## substitutional Mg impurity at a lattice site 3.7 Å beneath the (100) surface of Rh
rev-vdW-DF2 results
Mg height above the topmost atoms of the clean surface: -3.74 angstrom
Δr(Mg) relative to the lattice site: 0.01 angstrom
shortest Mg–Rh distance: 2.71 angstrom
Mg Bader charge: 1.52 e
maximum host-atom displacement Δr_max: 0.03 angstrom